Compound & Space group & Method & Remark & Energy of mixing from KY2F7 and KLu2F7 in the Cmmm structure [meV/atom] \\
\hline
orthorhombic LuYKF7 & Amm2 & SevenNet-0 (machine-learned potential) & doubtful: the cell and its end members may not have kept one structure & 2.833 \\